transition-state theory on rev-vdW-DF2//r2SCAN+rVV10 predicts that the reaction Ru(EtCp)2 → C14H17Ru* + H* (by C-H scission; Ru(EtCp)2 = bis(ethylcyclopentadienyl)ruthenium) at a full inhibitor layer of aniline (bound by aniline → C6H6N* + ½ H2; 3.9 per nm²), less one molecule per cell, on bare copper(100) (at a gas pressure of 10 Pa, in a 1.01 nm² simulation cell) (remark: not checked against measurements; the inhibitors move aside, over an unknown barrier; with estimated vibrations) has a lg(k_rev/s⁻¹), T = 250 °C of 6.7 and a log10 of the reactive uptake coefficient at 250 °C of -10.8.
transition-state theory on optB88-vdW//r2SCAN+rVV10 predicts that the reaction Ru(EtCp)2 → C14H17Ru* + H* (by C-H scission, on the surface's metal atoms; Ru(EtCp)2 = bis(ethylcyclopentadienyl)ruthenium) at a full inhibitor layer of diethyl disulfide (bound by Et2S2 → 2 C2H5S*; 2.8 per nm²), less one molecule per cell, on bare (100) face of TiN (at a gas pressure of 10 Pa, in a 1.78 nm² simulation cell) (remark: not checked against measurements; other bonds change too; with estimated vibrations) has a lg(k_rev/s⁻¹), T = 250 °C of 11.7.
transition-state theory on optB88-vdW//r2SCAN+rVV10 gives the reaction RuO4 → RuO3* + O* (opening one of the surface's Si-Si bonds, with one of its O inserted into a bond of the surface) on silicon (100) surface, 2×1 dimer reconstruction, with one chlorine atom on each dimer atom (at a gas pressure of 10 Pa, in a 1.18 nm² simulation cell) (remark: r2SCAN+rVV10 missed its lab check on sticking probabilities; a higher saddle may lie on the way; a lower, reacted state exists; a structure isn't fully relaxed; the product isn't quite the equation's) a lg(k_rev/s⁻¹), T = 250 °C of 7.8.
transition-state theory on optB88-vdW//r2SCAN+rVV10 predicts that the reaction HfCl4 → HfCl3* + Cl* at a full inhibitor layer of ethanol (bound by EtOH → C2H5O* + ½ H2; 6.7 per nm²), less one molecule per cell, on bare tungsten(110) (at a gas pressure of 10 Pa, in a 1.48 nm² simulation cell) (remark: not checked against measurements; from a constrained structure, not a true saddle; the inhibitors move aside, over an unknown barrier; the reference layer relaxed to a lower form; the top may be a constrained point on the way into the layer; with estimated vibrations) has a lg(k_rev/s⁻¹), T = 250 °C of -0.1.
transition-state theory on optB88-vdW//r2SCAN+rVV10 gives the reaction O-H* + MoF6 → O-MoF5* + HF on aminated m-HfO2(001) slab carrying bridge-bonded NH2 (3.8 nm⁻²) and bridge-bonded OH (3.8 nm⁻²) (at a gas pressure of 10 Pa, in a 1.06 nm² simulation cell) (remark: r2SCAN+rVV10 missed its lab check on sticking probabilities; a lower path may exist; the slab has a lower form) a lg(k_rev/s⁻¹), T = 250 °C of 9.8 and a log10 of the reactive uptake coefficient at 250 °C of -1.5.
transition-state theory on optB88-vdW//r2SCAN+rVV10 predicts that the reaction C4H10N* + H2 → BuNH2 + H* at a full inhibitor layer of butylamine (bound by BuNH2 → C4H10N* + ½ H2; 5.9 per nm²) on bare molybdenum(110) (at a gas pressure of 10 Pa, in a 1.54 nm² simulation cell) (remark: r2SCAN+rVV10 missed its lab check on layers' densities and losses; a barrierless path may exist; a higher saddle may lie on the way) has a lg(k_rev/s⁻¹), T = 250 °C of 8.3 and a log10 of the reactive uptake coefficient at 250 °C of -8.4.
transition-state theory on optB88-vdW//r2SCAN+rVV10 gives the reaction Ru(PhEt)(Et-chd) → C16H21Ru* + H* (by C-H scission, with further changes of bonds; Ru(PhEt)(Et-chd) = (1-ethyl-1,4-cyclohexadiene)(ethylbenzene)ruthenium) on clean (001) surface of C54-TiSi2 (at a gas pressure of 10 Pa, in a 1.57 nm² simulation cell) (remark: r2SCAN+rVV10 missed its lab check on sticking probabilities; a lower path may exist; crowded by its periodic images; other bonds change too; the slab has a lower form) a lg(k_rev/s⁻¹), T = 250 °C of 10.4 and a log10 of the reactive uptake coefficient at 250 °C of 0.0.
transition-state theory on optB88-vdW//r2SCAN+rVV10 predicts that the reaction Cu(hfac)2 → Cu(hfac)* + hfac* (Cu(hfac)2 = bis(hexafluoroacetylacetonato)copper) at a full inhibitor layer of aniline (bound by aniline → C6H6N* + ½ H2; 1.9 per nm²) on bare ruthenium(0001) (at a gas pressure of 10 Pa, in a 1.57 nm² simulation cell) (remark: not checked against measurements; from a constrained structure, not a true saddle; with estimated vibrations) has a lg(k_rev/s⁻¹), T = 250 °C of 6.6 and a log10 of the reactive uptake coefficient at 250 °C of 0.0.
transition-state theory on r2SCAN+rVV10 predicts that the reaction [C6H5N]H* + MoO2(acac)2 → [C6H5N]MoO2(acac)* + Hacac (MoO2(acac)2 = bis(acetylacetonato)dioxomolybdenum) at a full inhibitor layer of aniline (bound by aniline + OH* → C6H6N* + H2O; 4.5 per nm²), less one molecule per cell, on amorphous Al2O3 with 7.2 OH per nm² (1.11 nm² cell, gas at 10 Pa) (remark: not checked against measurements; one patch of a glass that a learned potential made; the slab has a lower form; with estimated vibrations) has a lg(k_rev/s⁻¹), T = 250 °C of -0.2 and a log10 of the reactive uptake coefficient at 250 °C of -15.2.
transition-state theory on HSE06-D3(BJ)//r2SCAN+rVV10 gives the reaction Ru(tmm)(CO)3 → Ru(tmm)(CO)2* + CO (Ru(tmm)(CO)3 = tricarbonyl(trimethylenemethane)ruthenium) at a full inhibitor layer of (dimethylamino)trimethylsilane (bound by SiMe3(NMe2) + H* → SiC3H9* + C2H7N; 2.7 per nm²) on amorphous MoO3, OH coverage 4.1 nm⁻² (native MoOx model) (at a gas pressure of 10 Pa, in a 1.46 nm² simulation cell) (remark: not checked against measurements; one patch of a glass that a learned potential made; with estimated vibrations) a lg(k_rev/s⁻¹), T = 250 °C of 9.8, a decadic logarithm of the rate constant for release of the gaseous product from the surface in s⁻¹ at 250 °C of 13.0 and a log10 of the reactive uptake coefficient at 250 °C of -18.9.
transition-state theory on r2SCAN+rVV10 gives the reaction C5H14NSi* → CH2* + C4H12NSi* at a full inhibitor layer of (dimethylamino)trimethylsilane (bound by SiMe3(NMe2) → SiC5H14N* + ½ H2; 0.9 per nm²) on clean (010) surface of orthorhombic NiSi (Pnma, b < a and b < c) (A = 1.13 nm² per cell) (remark: this method missed its lab check on layers' densities and losses; the products may lie far above their lowest places; the slab has a lower form; with estimated vibrations) a lg(k_rev/s⁻¹), T = 250 °C of 3.9.
transition-state theory on rev-vdW-DF2//r2SCAN+rVV10 gives the reaction C2H5O* + H2 → EtOH + H* at a full inhibitor layer of ethanol (bound by EtOH + OH* → C2H5O* + H2O; 5.7 per nm²) on OH-covered wurtzite CoO(0001) (5.7 bridging OH/nm²) as a model for the native oxide on Co (at a gas pressure of 10 Pa, in a 1.40 nm² simulation cell) (remark: r2SCAN+rVV10 missed its lab check on layers' densities and losses; the reference surface relaxed to a lower form; this method nearly closes the oxide's gap) a lg(k_rev/s⁻¹), T = 250 °C of 10.0, a −kB d ln k_des/d(1/T) of the gaseous product at 250 °C of 0.62 eV, a decadic logarithm of the rate constant for release of the gaseous product from the surface in s⁻¹ at 250 °C of 11.8 and a log10 of the reactive uptake coefficient at 250 °C of -7.3.
transition-state theory on optB88-vdW//r2SCAN+rVV10 predicts that the reaction Ta(NMe2)5 → Ta(NMe2)4* + NMe2* (Ta(NMe2)5 = pentakis(dimethylamido)tantalum) at a full inhibitor layer of bis(dimethylamino)dimethylsilane (bound by SiMe2(NMe2)2 → SiC4H12N* + C2H6N*; 1.3 per nm²) on distorted bare cubic TaN(100) surface (at a gas pressure of 10 Pa, in a 1.54 nm² simulation cell) (remark: not checked against measurements; a product has no bond to the surface, and might desorb; from a constrained structure, not a true saddle; its electronic state is in doubt; the ideal slab's distortion is peculiar to this cell; with estimated vibrations) has a lg(k_rev/s⁻¹), T = 250 °C of 3.8.
transition-state theory on optB88-vdW//r2SCAN+rVV10 gives the reaction [C4H9S]* + MoCl5 → Cl* + [C4H9S]MoCl4 at a full inhibitor layer of butanethiol (bound by BuSH + OH* → C4H9S* + H2O; 5.8 per nm²) on hydroxylated hexagonal La2O3(0001) (10.0 OH/nm²) (at a gas pressure of 10 Pa, in a 1.20 nm² simulation cell) (remark: not checked against measurements; a higher saddle may lie on the way; an unconfirmed saddle; other bonds change too; the slab has a lower form; the surface has many forms, and lower ones may exist; with estimated vibrations) a lg(k_rev/s⁻¹), T = 400 °C of -19.8.
transition-state theory on r2SCAN+rVV10 predicts that the reaction CCTBA → Co2(CO)5(C6H10)* + CO (CCTBA = dicobalt hexacarbonyl tert-butylacetylene) on amorphous Si3N4 with 4.3 NH2 and 4.3 NH per nm² (1.16 nm² cell, gas at 10 Pa) (remark: this method missed its lab check on sticking probabilities; a lower, reacted state exists; its edge-sharing tetrahedra may be unusually reactive; one patch of a glass that a learned potential made; the reference surface relaxed to a lower form; the slab has a lower form) has a lg(k_rev/s⁻¹), T = 250 °C of 7.1 and a log10 of the reactive uptake coefficient at 250 °C of -10.0.
transition-state theory on HSE06-D3(BJ)//r2SCAN+rVV10 predicts that the reaction O-H* + Ru(EtCp)2 → O-Ru(EtCp)* + EtCpH (Ru(EtCp)2 = bis(ethylcyclopentadienyl)ruthenium) at a full inhibitor layer of aniline (bound by aniline + OH* → C6H6N* + H2O; 4.3 per nm²), less one molecule per cell, on amorphous InGaZnO4 surface with an OH density of 6.9 nm⁻² (at a gas pressure of 10 Pa, in a 1.16 nm² simulation cell) (remark: not checked against measurements; a spectator ligand has slipped on or left its metal; an upper limit; from a constrained structure, not a true saddle; one patch of a glass that a learned potential made; the slab has a lower form; with estimated vibrations) has a lg(k_rev/s⁻¹), T = 250 °C of 10.8 and a log10 of the reactive uptake coefficient at 250 °C of -35.1.